DFT results

Within r2SCAN+rVV10, a surface Hf atom (bonded to 6 O, and to C of the adsorbate; 3.2 Å below the adsorbate-free surface's top heavy atom) beside intact adsorbed 1,3-dimethylimidazol-2-ylidene on amorphous HfO2 surface with OH at an areal density of 6.7 nm⁻² (coverage 0.84 per nm²) (remark: one small patch, and a learned potential made the glass) is found to have a minimum Hf–O bond length of 2.05 Å, a Hf-O bond length (max) of 2.29 Å and a r(Hf_surf–C_ads) of 2.48 Å.